DFT results

Within HSE06+D3, triclinic C₂H₄FNS (#2) (pressure: 1 GPa) is found to have a calculated lowest direct bandgap of 4.158 eV. monoclinic Cu₄Zn₂SiGeS₈ (#5) (+3% uniaxial deformation along [010]) was studied in GGA-PBEsol, where its calculated lowest direct bandgap equals 0.899 eV.